First-principles data

- Y2SSe2 (space group R-3m): r2SCAN+D3(BJ) (remark: without LO-TO splitting) highest phonon wavenumber at q = 0 (without LO–TO splitting) 267 cm⁻¹
- In2S (diindium sulfide) (space group Cmcm), -1.5% biaxial strain parallel to (001): PET-OMat-S (machine-learned potential) (remark: without LO-TO splitting) highest phonon wavenumber at q = 0 (without LO–TO splitting) 147 cm⁻¹
- RbLiGeF6 (space group P312), +3.6% shear strain between [0001] and [1-100]: r2SCAN (remark: without LO-TO splitting) highest phonon wavenumber at q = 0 (without LO–TO splitting) 613 cm⁻¹
- PdAuZn (space group I4mm), +0.75% biaxial strain parallel to (001): HSE06 (remark: without LO-TO splitting) highest phonon wavenumber at q = 0 (without LO–TO splitting) 180 cm⁻¹
- ordered Sr5Mg0.5Cd0.5 (space group I4/mmm), using the Ca10MgCd cell parameters: MACE-MPA-0 (machine-learned potential) (remark: without LO-TO splitting) highest phonon wavenumber at q = 0 (without LO–TO splitting) 200 cm⁻¹
- Ta2MoSe4Te2 (space group P3m1), uniaxially strained by -2.4% along [11-20]: r2SCAN+rVV10 (remark: without LO-TO splitting) highest phonon wavenumber at q = 0 (without LO–TO splitting) 293 cm⁻¹
- AlB2-type zirconium boride, +2.25% shear deformation between [11-20] and [1-100]: HSE06 (remark: without LO-TO splitting) highest phonon wavenumber at q = 0 (without LO–TO splitting) 832 cm⁻¹
- Ba4N2HI (space group R-3m), uniaxially strained by +2.25% along [0001]: PBEsol (remark: without LO-TO splitting) highest phonon wavenumber at q = 0 (without LO–TO splitting) 680 cm⁻¹